DFT results

compound; symmetry; functional; remark; calculated electronic band gap [eV]
BrSeTb; Pmmn; DFT-HSE06; 4f levels left out; 3.18